Simulation summary

r2SCAN run on YCu2Si2 (I4/mmm), (100) surface, 5.9 Å film finished: surface energy = 1.78 J/m²
r2SCAN+rVV10 run on MgLaZnIn2 intermetallic (I-4m2), (100)-oriented surface, 4.5 Å film finished: surface energy = 1.06 J/m²
mBEEF run on Ru2PtCuAl2 intermetallic (Cmmm) finished: mean density of states in a window of roughly ±0.2 eV centred on E_F = 0.749 states/eV per atom
PBEsol run on MnAuZn2 intermetallic (I-4m2), point defect V(Au)^0, 32-atom cell, from the pure elements finished: energy of formation = 1.65 eV
r2SCAN run on Cu2AlBS4 (I-4) finished: calculated widest DOS gap near the Fermi level E_F = 2.146 eV, calculated HOMO-LUMO gap = 2.146 eV
HSE06 run on BaMnRhP2 (barium manganese rhodium phosphide) (I-4m2) finished: mean density of states in a window of roughly ±0.4 eV centred on E_F = 0.352 states/eV per atom
r2SCAN run on LiAl2Pt3Pd6 intermetallic (C2/m) finished: E_form = -0.54 eV atom⁻¹
HSE06 run on ScPtPdIn intermetallic (F-43m) finished: mean density of states in a window of roughly ±0.4 eV centred on E_F = 0.383 states/eV per atom
PET-OMat-S (machine-learned potential) run on Hg6Cd2SeS3Te4 (Pm) finished: E_form = -0.23 eV atom⁻¹
optB88-vdW run on Ag3Pd3InSb (silver palladium indium antimonide) (Imm2) finished: mean density of states in a window of roughly ±0.4 eV centred on E_F = 0.380 states/eV per atom
HSE06 run on BaB2VO6 (R-3), point defect Al(B), 1 in 8 finished: calculated HOMO-LUMO gap = 2.454 eV, total spin moment per cell = 4 μ_B, largest local spin magnetic moment μ_spin = 1.004 μ_B
HSE06 run on CaZrP2 (calcium zirconium phosphide), film, in (11-20) orientation,, about 9 Å thick (on the ordered crystal's own axes), with Cd for the outermost Ca finished: ionization potential = 4.86 eV
PBEsol run on Mg3Cd2ZnTe6 (magnesium cadmium zinc telluride) (P-4m2), point defect Zn(Mg)^0 (site 2 of 2), 48-atom cell, from the pure elements finished: energy of formation = 0.90 eV
LDA run on HgZn2Se2Te(11-20) (P3m1), 8.4 Å film (remark: doubtful: it includes the strain energy of another functional's geometry) finished: surface energy = 0.35 J/m²
HSE06 run on NaScAs2O7 (C2), neutral As vacancy, 33-atom cell, from the pure elements finished: energy of formation = 9.20 eV
r2SCAN run on BaRh4Sn6 intermetallic (I-42m) finished: a = 7.082 angstrom, unit cell dimension c = 9.676 angstrom, volumetric mass density = 8.630 g/cm3, mean nearest-neighbour distance = 2.700 angstrom, shortest interatomic distance d_min = 2.603 angstrom
r2SCAN+rVV10 run on 1T-platinum diselenide (remark: doubtful) finished: mean density of states in a window of roughly ±0.4 eV centred on E_F = 0.231 states/eV per atom
r2SCAN run on ZrTiPd intermetallic (I4mm) finished: volume per atom = 18.0 Å^3/atom
r2SCAN run on MgZrPd2 intermetallic, film, in (110) orientation,, about 9 Å thick finished: calculated band gap = 0.00 eV
HSE06 run on Ga5AlP2Sb4 (P1), point defect V(Ga)^0 (site 3 of 3), 24-atom cell finished: calculated widest DOS gap near the Fermi level E_F = 0.693 eV, calculated HOMO-LUMO gap = 0.000 eV
PBEsol run on ZrTi2PdSi4 (zirconium titanium palladium silicide) (Pm) finished: E_form = -0.68 eV atom⁻¹
HISS run on Ga5AlN3As3 (P31m), (10-10) surface, 10.7 Å film (remark: doubtful: this k-mesh is coarse for a metal) finished: ionization potential = 4.97 eV
HSE12+SOC run on CsPdCl3 (cesium palladium chloride) (Ibam), (110)-oriented surface, 8.3 Å film finished: ionization potential = 7.08 eV
r2SCAN run on La4AgZn3 intermetallic (P4/mmm), point defect Sc(La) (next to 4 Ag, 6 La and 4 Zn), 1 in 16 finished: ΔE_sub = 0.08 eV
r2SCAN+SOC run on SrScIn intermetallic (P4/nmm), (100)-oriented surface, 12.3 Å film finished: ionization potential = 3.28 eV
HSE06 run on Al8NP7 (P-4m2), point defect V(Al)^0 (next to 4 P), 64-atom cell finished: calculated widest DOS gap near the Fermi level E_F = 0.912 eV, calculated HOMO-LUMO gap = 0.000 eV
vdW-DF run on iron metagermanate clinopyroxene(110) (C2/c), 13.0 Å film (remark: doubtful: so small a gap may close between the k-points) finished: calculated band gap = 0.02 eV
PBEsol run on Zr6C2N(100) (P4_2/mnm), 10.8 Å film finished: surface energy = 2.52 J/m²
v2-sregTM run on NbRhPtPd (I-4m2), Ir substituting for Rh, 20% Ir finished: mean density of states in a window of roughly ±0.4 eV centred on E_F = 0.677 states/eV per atom
r2SCAN run on Zr2Zn3 (Fdd2) finished: E_form = -0.29 eV atom⁻¹
vdW-DF3-opt2 run on Y6ScInN8 (yttrium scandium indium nitride) (P2/m), point defect Sc(i)^0, 32-atom cell, from the pure elements (remark: doubtful: it includes the strain energy of another functional's geometry) finished: energy of formation = 4.05 eV
HSE06 run on Be2Hf intermetallic (P6/mmm) finished: mean density of states in a window of roughly ±0.2 eV centred on E_F = 0.405 states/eV per atom, mean magnitude of the group velocity on the Fermi surface = 6.632 10⁵ m/s